Computed values

rutile germanium dioxide, F at an interstitial site, at the global minimum of its migration energy profile by DFT (PBEsol) (remark: a rival form or path lies close; not checked against measurements) -> relaxation volume for q = -1, EF at the VBM 7.3 Å^3, relaxation volume at charge -1, Fermi level at the bottom of the conduction band -1.0 Å^3
bond cleavage in Mo(NH)I2* yielding MoNI2* and H* on the Mo/N-terminated (001) facet of β-phase Mo2N by rev-vdW-DF2 (remark: this method puts whole depositions too far uphill; the program warned about an electronic state) -> ΔrE for separately adsorbed species -0.08 eV
4H-silicon carbide, B at the C position, 4H polytype, charge +1, spin 1, on the quasi-cubic site of C, about Cs symmetry, nucleus: Si with 3 C at 1.87 to 1.88 Å and 1 B at 2.01 Å, 2.01 Å from the atom with the most spin by r²SCAN on HSE06 geometries (remark: the ground state is unsure) -> spin-up minus spin-down electron count in the atom's Voronoi cell 0.064 electrons
amorphous SiO2 with 4.1 OH per nm², reaction O-H* + O-Mg(C5H5)* → (O)2Mg* + CpH (later ligand exchange; following O-H* + MgCp2 → O-Mg(C5H5)* + CpH; the grafted Mg is bonded to one O and one OH of the surface), 1.45 nm² cell by RPBE//r²SCAN+rVV10 (remark: r2SCAN+rVV10 missed its lab check on barriers; one patch of a glass that a learned potential made) -> activation energy 0.63 eV, energy barrier of the reverse surface reaction, from adsorbed products 0.42 eV, ΔE‡_overall, largest rise from any state to a subsequent one, desorption step included 0.68 eV